First-principles data

Crystal & Symmetry & Method & Result \\
\hline
Sr2AgP & R-3m & r2SCAN+rVV10 & hole effective mass in the ab plane 4.7 m_e; effective mass of holes in the c direction 6.3 m_e \\
Y3Ni2In3 & P-62m & r2SCAN & (ρλ)_max (worst transport axis) 31.5 ×10⁻¹⁶ Ω m² \\